Simulation summary

Task: estimate the PBEsol result for Al5C3N (space group P63mc) (-1.5% equibiaxial strain in (10-10)).
Answer: E(ε) − E(0) 5.945 meV/atom and mean biaxial stress (tension positive) -5.720 GPa

Q: What does r2SCAN give for AgCuIn2Te4 (space group I-42m) (under biaxial strain of +2% in the (001) plane, other dimensions fixed)?
A: The E(ε) − E(0) is 7.564 meV/atom and the mean biaxial stress (tension positive) is 1.799 GPa.

Q: What does r²SCAN+D3(BJ)-ATM give for alpha-BeO (sheared by +4.5% between the [1-100] and [11-20] axes)?
A: The E(ε) − E(0) is 7.290 meV/atom and the τ is 7.624 GPa.

Task: estimate the EAM (force field) result for Ni5Ta (space group Cmmm) (-2.25% equibiaxial strain in (001)).
Answer: E(ε) − E(0) 10.03 meV/atom and mean biaxial stress (tension positive) -6.401 GPa

Task: estimate the PET-OMat-S (machine-learned potential) result for Al2InN4Sc (space group C2/m) (-0.8% equibiaxial strain in (100)).
Answer: E(ε) − E(0) 2.161 meV/atom and mean biaxial stress (tension positive) -4.219 GPa

Task: estimate the r2SCAN result for CaY2SnO6 (space group R3) (+1.5% biaxial strain in the (10-10) plane).
Answer: E(ε) − E(0) 4.076 meV/atom and mean biaxial stress (tension positive) 3.111 GPa

Q: What does r²SCAN+D3(BJ)-ATM give for chalcopyrite CuGaSe2 (+1.6% [100] uniaxial strain)?
A: The E(ε) − E(0) is 0.963 meV/atom and the stress along the uniaxial loading direction (positive for tension) is 0.908 GPa.

Task: estimate the r2SCAN result for As3Ga3InN (space group Pm) (+2.4% [001] uniaxial strain).
Answer: E(ε) − E(0) 4.650 meV/atom and stress along the uniaxial loading direction (positive for tension) 3.002 GPa